| Formula | Space group | Functional | Result |
|---|---|---|---|
| ZrSn2Se6 | P-3m1 | HSE06+D3(BJ) | elastic constant C13 16.02 GPa; elastic constant C33 46.55 GPa; elastic constant C44 14.42 GPa; Poisson's ratio (Hill average) 0.238 |
| Sr3CaPt4Ga2 | C2 | r²SCAN+SOC | calculated band gap 0.00 eV |